1. MgF2(110), reaction Mg* + F* + Si(CH3)3(OCH3)(g) → Mg(OCH3)* + SiF(CH3)3(g) at a top Mg atom (originally bonded to 5 F), 1.58 nm² cell: r²SCAN+rVV10 (remark: not checked against measurements) reaction energy of the ligand's uptake 0.11 eV
2. amorphous Ga-Zn mixed oxide with a molar Ga-to-Zn ratio of 2:1, Zn atom (neighbours O at 1.89, 1.94 and 1.97 Å; H at 1.75 and 1.83 Å; nearest metal Ga at 2.73 Å; 1.75 Å from the defect) at an O vacancy holding two H (charge +1; as two H on metals; the missing O was bonded to 2 Ga and 1 Zn; nearest metals Zn at 1.8 Å, Ga at 1.9 Å, Ga at 2.2 Å, Ga at 3.0 Å and Ga at 3.3 Å): LAK on r²SCAN geometries (remark: a learned potential made the glass; the structure isn't a minimum in HSE06; the isotropic part lacks core polarization; this form is never the stable one in HSE06) isotropic ⁶⁷Zn hyperfine coupling -42.5 MHz, principal ⁶⁷Zn hyperfine value (smallest in size) -27.1 MHz, principal ⁶⁷Zn hyperfine value (middle in size) -46.3 MHz, principal ⁶⁷Zn hyperfine value (largest in size) -54.1 MHz
3. polar orthorhombic (Pca21) Hf0.5Zr0.5O2 with Ge on 6.25% of the cation sites, (001) film at -3% biaxial strain, one quasi-random Hf15Zr15Ge2O64 cell, single domain, axis 1 the long one and 3 along the polarization as counted from fluorite: r²SCAN+rVV10 (remark: not checked against measurements; functionals disagree widely) piezoelectric constant d33,f of a clamped film (along its normal) -1.24 pm/V
4. the gas-phase reaction Ru(thd)2(CO)2 + H2 → RuH(thd)(CO)2 + Hthd, thd: 2,2,6,6-tetramethyl-3,5-heptanedionato: PBE0-D3(BJ) (remark: not checked against measurements) reaction enthalpy at 298 K 48.8 kJ/mol, reaction entropy at 298 K and 1 bar 97 J/(mol K)
5. reaction Ru(C2H5)Cp(CO)2* → Ru(C2H4)Cp(CO)2* + H* on Ru(10-15): optB88-vdW//rev-vdW-DF2 (remark: the same calculation in rev-vdW-DF2 missed its lab check) activation barrier from the adsorbed reactant 1.24 eV, energy of the transition state relative to the gas-phase reactant -2.09 eV
6. parallel bilayer of H-MoTe2 in AbA AbA stacking, at +1% biaxial strain, sites lettered from the bottom, anions in capitals: rev-vdW-DF2 (remark: not checked against measurements; sensitive to the choice of valence shells) energy relative to AbA BcB stacking 96.08 meV per unit cell, interlayer spacing between the facing atomic planes 4.169 Å
7. Si (Fd-3m) substitutionally doped with 1.5×10²¹ cm⁻³ N (3.12 at.%), periodic array of neutral dopants, at the undoped r2SCAN lattice, site symmetry 3m, no spin-orbit coupling: LAK on r²SCAN geometries (remark: not checked against measurements; another form is close in energy, and other methods may prefer it; one dopant per cell can't show mixed charge states) number of free carriers per dopant in the host's bands 0.00
8. amorphous HfO2 on amorphous InGaZn4O7, O atom (bonded to 3 Zn at 1.92 to 2.22 Å and 1 Hf at 2.17 Å; 3.3 Å from the defect's centre; 1.2 Å into the amorphous InGaZn4O7 from the interface) at an O vacancy with added 2 H (charge +2; 0.1 Å into the amorphous InGaZn4O7 from the interface) in a stack: r²SCAN ΔSCF on HSE06 geometries (remark: atoms' shifts narrowly missed their lab check; one small model of the interface; includes a wider rearrangement of the stack) core-level O 1s binding-energy shift (relative to the mean line inside the amorphous InGaZn4O7 without the defect) 0.30 eV
9. SiHN(CH3)2 adsorbed on the (10-12) facet of NbSi2 with Si as the terminating layer: rev-vdW-DF2 net Bader charge on the adsorbate -0.55 e, work function change on adsorption (one adsorbate per 1.53 nm²) -0.57 eV, highest harmonic wavenumber of the adsorbate 3030 cm-1
10. InGaZnO4 (amorphous), O atom (bonded to 2 In, 1 Ga and 1 Zn; 3.98 Å from the defect) at an O vacancy (charge 0; the missing O was bonded to 2 In, 1 Ga and 1 Zn; nearest metals In at 1.9 Å, Zn at 2.0 Å, Ga at 2.0 Å, In at 2.1 Å and Zn at 3.3 Å): DFT-r2SCAN (remark: such values missed their lab check; a learned potential made the glass) quadrupole coupling C_Q of ¹⁷O -3.08 MHz, field-gradient asymmetry η 0.61
11. vapor-phase conversion of GaF3 and CH3 into GaF2 and CH3F by an abstraction mechanism: transition-state theory with Eckart tunneling on ωB97M-V//ωB97X-D3(BJ) log10 of the rate constant in cm³ molecule⁻¹ s⁻¹ (100 °C, high-pressure limit) -27.8, log10 of the rate constant in cm³ molecule⁻¹ s⁻¹ (200 °C, high-pressure limit) -24.5, log10 of the rate constant in cm³ molecule⁻¹ s⁻¹ (300 °C, high-pressure limit) -22.3, log10 of the rate constant in cm³ molecule⁻¹ s⁻¹ (400 °C, high-pressure limit) -20.7
12. zinc blende AlN with Li on 16.7% of the cation sites and V on 16.7% of the cation sites, stress-free, one quasi-random Al32Li8V8N48 cell: DFT-PBEsol (remark: not checked against measurements; an electronic state is unsure) lattice constant a 4.408 Å